Rb2AuBrF8 (space group Immm, No. 71) by r²SCAN → E_f -1.84 eV atom⁻¹
Y2NS (space group P6_3/mmc, No. 194) by r²SCAN → E_f -2.08 eV atom⁻¹
La2Mn3Cu9As7 (space group P-6, No. 174) by r²SCAN → E_f -0.48 eV atom⁻¹
CaLa4Cu6S10 (space group P-1, No. 2) by r²SCAN → E_f -1.56 eV atom⁻¹